First-principles data

Li2Zr2Rh2TlBi [I-42d] was studied in DFT-r2SCAN, where its ΔEf equals -0.57 eV atom⁻¹.
Within DFT-r2SCAN, La3Au3Bi4 [I-43d] (temperature: 300) is found to have a lattice thermal conductivity along [001] at 300 K obtained by solving the BTE with r2SCAN force constants of 1.32 W/(m K).